First-principles data

compound & symmetry & functional & result \\
\hline
Rb2MgBrCl3 & Immm & r2SCAN + spin-orbit coupling & valence-band spin splitting 0.00 meV; valence-band spin-splitting constant 0.00 eV Å; SOC-induced conduction-band spin splitting 0.00 meV; k-linear conduction-band spin-splitting coefficient 0.00 eV Å \\
CaCr2B6 & Immm & r2SCAN & net magnetization 0.00 Bohr magnetons per atom \\
Ga2Pt4MgLa & R-3m & r2SCAN & formation energy -0.92 eV atom⁻¹ \\
YNi5P2 & Immm & r2SCAN & DOS(EF) 0.72 per eV per atom \\
HfMnSb2O8 & Cmmm & r2SCAN+U & E_above_hull 29 meV atom⁻¹; D_calc 6.94 g/cc; formation enthalpy with spin-orbit coupling -2.281 eV atom⁻¹ \\
SrLaAgS3 & Pnma & r2SCAN+rVV10 & electron effective mass along b 0.58 mₑ; effective electron mass in the c direction 1.4 mₑ; electron mass parallel to the a-axis 1.5 mₑ \\
UCo2Si2 & I4/mmm & r2SCAN & Im ε_inter at ħω = 0.5 eV 32; Im ε_inter at ħω = 0.75 eV 23; Im ε_inter at ħω = 1 eV 20; Im ε_inter at ħω = 1.25 eV 26; Im ε_inter at ħω = 1.5 eV 21; Im ε_inter at ħω = 2 eV 17 \\
Pu3InBa4O12 & P-1 & r2SCAN+U & number of 6d electrons per plutonium atom in filled states 1.5; normalized first moment of the occupied Pu 6d projected density of states about the VBM -3.59 eV; number of 5f electrons per plutonium atom in filled states 4.8; normalized first moment of the occupied Pu 5f projected density of states about the VBM -1.53 eV; number of 2p electrons per oxygen atom in filled states 4.9; normalized first moment of the occupied O 2p projected density of states about the VBM -2.68 eV \\
Sc6CrRu5 & Cmmm & r2SCAN & number of 3d electrons per scandium atom in filled states 1.8; Sc 3d-band center vs. EF (occupied states) -1.82 eV; number of 3d electrons per chromium atom in filled states 4.9; Cr 3d-band center vs. EF (occupied states) -2.00 eV; number of 4d electrons per ruthenium atom in filled states 7.6; Ru 4d-band center vs. EF (occupied states) -1.73 eV \\
CrPtYO6 & P-31c & r2SCAN & average on-site plus induced spin moment μs per Cr 1 μB \\
Cu2Y4SrBaO10 & Pmc21 & r2SCAN & Cu–O nearest-neighbor distance 1.96 Å; Y–O nearest-neighbor distance 2.28 Å; Sr–O nearest-neighbor distance 2.51 Å; Ba–O nearest-neighbor distance 2.55 Å \\
TiHfMn2O6 & R3 & r2SCAN+U & net magnetization 0.00 Bohr magnetons per atom \\
BiGaIn2 & P4/mmm & r2SCAN+rVV10 & formation energy 0.11 eV atom⁻¹ \\
InAu3Y4 & P4/mmm & r2SCAN & average volume of yttrium atoms by Bader partitioning 16.2 Å³; average volume of gold atoms by Bader partitioning 31.7 Å³; average volume of indium atoms by Bader partitioning 32.0 Å³ \\
NiLaC2 & Amm2 & r2SCAN & Im ε_inter at ħω = 3 eV 10; Im ε_inter at ħω = 5 eV 5.6 \\
BeAs2 & P21/c & r2SCAN & electron effective mass at 6° from the c axis 0.20 mₑ; electron effective mass at 6° from the normal to the bc plane 0.99 mₑ; electron effective mass along b 1.8 mₑ \\